First-principles data

r²SCAN predicts that orthorhombic YLaTe3 [Cmcm] has a total magnetic moment per atom of 0.0 Bohr magnetons per atom.

an independent-particle absorption spectrum (r2SCAN, shifted to HSE06's gap) predicts that orthorhombic Lu2Ba2O5 [Ima2] has a computed absorption onset relative to the band gap of 0.76 eV, a birefringence Δn at 589 nm of 0.017 and a n at 589 nm of 1.93.

r²SCAN gives monoclinic Cr2NiS4 [C2/m] (remark: without scattering by spins) an a-axis lattice thermal conductivity at 300 K (r2SCAN, phonon BTE) of 4.59 W/m·K, a lattice thermal conductivity along the b axis at 300 K (BTE, r2SCAN) of 7.94 W/m·K, a r2SCAN BTE lattice thermal conductivity along c at 300 K of 6.15 W/m·K, an isotope-pure κ_ph at T = 300 K, averaged over directions (BTE, r2SCAN) of 6.42 W/m·K and a LTC in the direction of easiest heat flow at 300 K from the phonon Boltzmann equation at the r2SCAN level of 7.94 W/m·K.

r2SCAN+rVV10 gives RaCaMgAs2 [Cmc21] a V/N of 29 Å³/atom.